First-principles data

MoCuO4 (Cmcm) by hybrid DFT (HSE06) (remark: doubtful) => theoretical max. energy gap near EF 3.504 eV
FeIr8 (I4/mmm), (110) surface, 11.4 Å film by hybrid DFT (HSE06) (remark: doubtful) => work function Φ 5.33 eV